Computed values

Within r2SCAN+rVV10, Cs2Cu2US4 [C2/m] is found to have a net spin moment of 0.00 μB/atom. Within r2SCAN, TiAgZn4 [P6/mmm] is found to have an absorption cross section per particle volume (C_abs/V) for a small sphere immersed in water, 400 to 700 nm of 15 μm²/μm³ and an absorption cross section per particle volume (C_abs/V) for a small sphere immersed in water, 700 to 1350 nm of 6.9 μm²/μm³.